Calculated properties

compound  symmetry  system  method  mean distance to the nearest neighbour [Å]  distance between the film's outermost nuclei [Å]  shortest distance between two atoms [Å]
Pd8SnAs2(100) surface  P-1, no. 2  4.5 Å thick  r2SCAN meta-GGA  2.464  3.365  2.404